Computed values

According to r2SCAN+U, Mn2Cm2O7 (space group Fd-3m) has a states at the Fermi level of 0.020 per eV per atom.

According to r2SCAN+rVV10, PtGeS4 (space group P2/m) has a shear modulus of 31.2 GPa, a Young's modulus of 76.3 GPa, a Poisson ratio of 0.22, a density of 5.63 g/cm³, a hydrostatic bulk modulus of 27.8 GPa and a universal anisotropy index of 6.9.

According to r2SCAN+rVV10, C13H10BrN3 (space group P21) has a volume of 10 Å³ per atom.

At the r2SCAN+rVV10 level, CsTlCdBr4 (space group P21/m) shows an electrons per atom (filled shells, Cs 5p) of 6.0, a band centre from the valence band top (filled shells, Cs 5p) of -6.91 eV, an electrons per atom (filled shells, Tl 6s) of 2.0, a band centre from the valence band top (filled shells, Tl 6s) of -3.41 eV, an electrons per atom (filled shells, Tl 6p) of 0.8 and an electrons per atom (filled shells, Cd 4d) of 10.

At the r2SCAN level, YFeRuB₂ (space group #119) shows a site moments (Y) of -0.06 μB, a site moments (Fe) of 2.20 μB, a site moments (Ru) of 0.15 μB and a site moments (B) of -0.08 μB.

At the r2SCAN level, Fe₆RhPd₁₂ (space group #148) shows a field gradient Vzz (Fe) of 2.15 ×10²¹ V/m², a field gradient's asymmetry (Fe) of 0.97, a field gradient Vzz (Rh) of -1.92 ×10²¹ V/m² and a field gradient's asymmetry (Rh) of 0.00.

According to r2SCAN, LaUO₂(CN₂) (space group #8) has an electrons per atom (filled shells, La 5d) of 1.2, a band centre from the valence band top (filled shells, La 5d) of -5.97 eV, an electrons per atom (filled shells, La 4f) of 0.2, a band centre from the valence band top (filled shells, La 4f) of -4.87 eV, an electrons per atom (filled shells, U 6d) of 1.3 and a band centre from the valence band top (filled shells, U 6d) of -5.97 eV.

At the r2SCAN level, Zr₆GaC₄ (space group #63) shows a hydrostatic bulk modulus of 173 GPa.

According to r2SCAN, Nd₂Ni₁₂P₇ (space group #174) has a permittivity at 633 nm (ε1) of -0.51 and a permittivity at 633 nm (ε2) of 15.

According to r2SCAN+U, RaVSi₂O₇ (space group #139) has a mean Bader charge (Ra) of 1.73 e, a mean Bader charge (V) of 2.12 e, a mean Bader charge (Si) of 3.34 e and a mean Bader charge (O) of -1.51 e.

According to r2SCAN+rVV10, KTlTcBr₆ (space group #163) has an electron density of states mass of 10 m_e, an effective density of conduction states at 300 K of 8.1e+20 per cm³, a distance to the next conduction band of its spin of 0.00 eV, a hole mass of 0.81 m_e, a hole density of states mass of 0.75 m_e and an effective density of valence states at 300 K of 1.6e+19 per cm³.

According to r2SCAN, Ba₆Ca₆Mg(CO₃)₁₃ (space group #146) has an electron density of states mass of 3.8 m_e, an effective density of conduction states at 300 K of 1.8e+20 per cm³, a distance to the next conduction band of 0.08 eV, a hole mass of 19 m_e, a hole density of states mass of 7.9 m_e and an effective density of valence states at 300 K of 5.6e+20 per cm³.